## ReW2NbSe8 (space group P3m1, trigonal), strained +3% in shear between [11-20] and [1-100]
PBE+D3(BJ) results
average distance from each atom to its closest neighbor: 2.535 Å
minimum distance from Re to its nearest neighbors: 2.502 Å
longest Re bond length in the first coordination shell: 2.531 Å

## indium(I) bromide (InBr), two-dimensional crystal
PBEsol results
average distance from each atom to its closest neighbor: 2.967 Å
geometric thickness (center to center of the outermost atoms): 3.465 Å
a-axis length: 4.495 Å
Br-site bond length averaged over the 5 nearest neighbours: 3.167 Å

## WTaN2 (space group P3m1, trigonal), +1.6% biaxial strain in (0001), no Poisson relaxation
PBE results
average distance from each atom to its closest neighbor: 1.993 Å
minimum distance from W to its nearest neighbors: 1.978 Å
longest W bond length in the first coordination shell: 2.123 Å

## Ti2LaKO6 (space group Pmm2, orthorhombic), strained +5.4% in shear between [001] and [010]
PBEsol results
average distance from each atom to its closest neighbor: 2.078 Å
minimum distance from O to its nearest neighbors: 1.903 Å
longest O bond length in the first coordination shell: 2.010 Å

## Ni2Co3Si10 (space group Immm, orthorhombic), +2.4% axial strain along [100] at fixed cross-section
PBE results
average distance from each atom to its closest neighbor: 2.315 Å
minimum distance from Ni to its nearest neighbors: 2.352 Å
longest Ni bond length in the first coordination shell: 2.388 Å

## ZnSnO2 (space group P3m1, trigonal), cell parameters taken from CdZnO2
PBEsol results
average distance from each atom to its closest neighbor: 2.050 Å
Sn-site bond length averaged over the 4 nearest neighbours: 2.263 Å

## HfTi2IrSi4 (space group Pm), +3% biaxial strain in the (001) plane, other dimensions held
PBEsol results
average distance from each atom to its closest neighbor: 2.562 Å
minimum distance from Ti to its nearest neighbors: 2.549 Å
longest Ti bond length in the first coordination shell: 2.824 Å

## GeSi13 (space group R3m, rhombohedral), +2% biaxial strain in (0001), no Poisson relaxation
PBE results
average distance from each atom to its closest neighbor: 2.386 Å
minimum distance from Si to its nearest neighbors: 2.375 Å
longest Si bond length in the first coordination shell: 2.440 Å

## Y3TiO6 (space group P-62m), +2.25% biaxial strain in the (0001) plane, other dimensions held
r2SCAN results
average distance from each atom to its closest neighbor: 2.083 Å
minimum distance from Ti to its nearest neighbors: 1.906 Å
longest Ti bond length in the first coordination shell: 2.118 Å

## GaZnScO4 (space group R3m, rhombohedral), cell parameters taken from ScZnInO4
PBEsol results
average distance from each atom to its closest neighbor: 2.042 Å
Ga-site bond length averaged over the 6 nearest neighbours: 2.167 Å

## CrMo2VN4 (space group P-6m2, hexagonal), strained +3.6% in shear between [11-20] and [0001]
PBEsol results
average distance from each atom to its closest neighbor: 2.028 Å
minimum distance from Cr to its nearest neighbors: 1.976 Å
longest Cr bond length in the first coordination shell: 2.060 Å

## Ti2PbSrO6 (space group Pmm2, orthorhombic), strained +3% in shear between [001] and [100]
r2SCAN results
average distance from each atom to its closest neighbor: 2.004 Å
minimum distance from O to its nearest neighbors: 1.798 Å
longest O bond length in the first coordination shell: 2.017 Å

## cupric fluoride (CuF2), two-dimensional crystal
PBEsol results
average distance from each atom to its closest neighbor: 1.916 Å
geometric thickness (center to center of the outermost atoms): 1.894 Å
a-axis length: 3.400 Å
b lattice parameter: 5.226 Å
Cu-site bond length averaged over the 4 nearest neighbours: 1.919 Å

## In2TeSe, sheet, +2% uniaxial strain in its plane, at right angles to a shortest lattice vector
PBEsol results
average distance from each atom to its closest neighbor: 2.735 Å
geometric thickness (center to center of the outermost atoms): 5.401 Å
minimum distance from Te to its nearest neighbors: 2.809 Å
longest Te bond length in the first coordination shell: 2.816 Å
in-plane strain perpendicular to the loading direction: -0.490 %

## AlInSb2 (space group R3m, rhombohedral), cell parameters taken from InGaSb2
PBE results
average distance from each atom to its closest neighbor: 2.740 Å
Al-site bond length averaged over the 4 nearest neighbours: 2.737 Å

## TiZrBa2O6 (space group P4/mmm, tetragonal), +3% biaxial strain in (110), no Poisson relaxation
PBE results
average distance from each atom to its closest neighbor: 2.242 Å
minimum distance from Ba to its nearest neighbors: 2.954 Å
longest Ba bond length in the first coordination shell: 3.011 Å

## NbV2TiO8 (space group C2/m, monoclinic), +1% biaxial strain in (010), no Poisson relaxation
PBE results
average distance from each atom to its closest neighbor: 1.966 Å
minimum distance from V to its nearest neighbors: 1.959 Å
longest V bond length in the first coordination shell: 2.035 Å

## Pb3F5I (space group Cmc21), +3.6% shear strain between [010] and [100]
r2SCAN results
average distance from each atom to its closest neighbor: 2.487 Å
minimum distance from Pb to its nearest neighbors: 2.311 Å
longest Pb bond length in the first coordination shell: 2.990 Å

## HfO2 (space group Fm-3m), on the lattice of CeO2
LDA results
average distance from each atom to its closest neighbor: 2.323 Å
Hf-site bond length averaged over the 8 nearest neighbours: 2.323 Å

## Ga2AlInO6 (space group Cm, monoclinic), +3.6% axial strain along [100] at fixed cross-section
r2SCAN results
average distance from each atom to its closest neighbor: 1.896 Å
minimum distance from In to its nearest neighbors: 2.031 Å
longest In bond length in the first coordination shell: 2.086 Å

## ZrPtSSe3, two-dimensional crystal, +1.5% in-plane biaxial strain
PBEsol results
average distance from each atom to its closest neighbor: 2.509 Å
geometric thickness (center to center of the outermost atoms): 3.262 Å
minimum distance from Zr to its nearest neighbors: 2.500 Å
longest Zr bond length in the first coordination shell: 2.800 Å

## PtSSe, two-dimensional crystal
PBEsol results
average distance from each atom to its closest neighbor: 2.414 Å
geometric thickness (center to center of the outermost atoms): 2.699 Å
a-axis length: 3.612 Å
b lattice parameter: 18.78 Å
Pt-site bond length averaged over the 6 nearest neighbours: 2.437 Å

## Sb4S3Te3 (space group C2/m, monoclinic), +2% biaxial strain in (001), no Poisson relaxation
PBE+D3(BJ) results
average distance from each atom to its closest neighbor: 2.778 Å
minimum distance from Sb to its nearest neighbors: 2.593 Å
longest Sb bond length in the first coordination shell: 3.067 Å

## MgKSb (space group P4/nmm, tetragonal), -4.5% biaxial strain in (110), no Poisson relaxation
LDA results
average distance from each atom to its closest neighbor: 2.998 Å
minimum distance from Mg to its nearest neighbors: 2.828 Å
longest Mg bond length in the first coordination shell: 2.828 Å

## vanadyl molybdate (VMoO5) (space group P4/n, tetragonal), strained +1.2% in shear between [001] and [110]
r2SCAN results
average distance from each atom to its closest neighbor: 1.724 Å
minimum distance from Mo to its nearest neighbors: 1.768 Å
longest Mo bond length in the first coordination shell: 1.768 Å

## Ni2RuMo3Si3 (space group P3m1, trigonal), +1% biaxial strain in (0001), no Poisson relaxation
PBE results
average distance from each atom to its closest neighbor: 2.421 Å
minimum distance from Ru to its nearest neighbors: 2.449 Å
longest Ru bond length in the first coordination shell: 2.571 Å

## VMoS3Te (space group P3m1, trigonal), +2.4% biaxial strain in (0001), no Poisson relaxation
PBE+D3(BJ) results
average distance from each atom to its closest neighbor: 2.451 Å
minimum distance from Te to its nearest neighbors: 2.718 Å
longest Te bond length in the first coordination shell: 2.718 Å

## Nb2SrBa3O9 (space group P-3m1, trigonal), +3% biaxial strain in (0001), no Poisson relaxation
PBE results
average distance from each atom to its closest neighbor: 2.204 Å
minimum distance from Sr to its nearest neighbors: 2.487 Å
longest Sr bond length in the first coordination shell: 2.487 Å

## Mg2GeBr6, two-dimensional crystal
PBEsol results
average distance from each atom to its closest neighbor: 2.682 Å
geometric thickness (center to center of the outermost atoms): 3.144 Å
a-axis length: 3.859 Å
b lattice parameter: 20.24 Å
Ge-site bond length averaged over the 6 nearest neighbours: 2.787 Å

## Sb2AsPF (space group C2/m, monoclinic), +2% biaxial strain in (001), no Poisson relaxation
PBE+D3(BJ) results
average distance from each atom to its closest neighbor: 2.373 Å
minimum distance from As to its nearest neighbors: 2.482 Å
longest As bond length in the first coordination shell: 2.734 Å

## copper indium oxide (CuInO2) (space group P3m1, trigonal), cell parameters taken from CuGaO2
PBEsol results
average distance from each atom to its closest neighbor: 1.960 Å
In-site bond length averaged over the 4 nearest neighbours: 2.079 Å

## TiWO4 (space group Cmmm, orthorhombic), -4.5% biaxial strain in (100), no Poisson relaxation
PBE results
average distance from each atom to its closest neighbor: 1.917 Å
minimum distance from O to its nearest neighbors: 1.888 Å
longest O bond length in the first coordination shell: 1.974 Å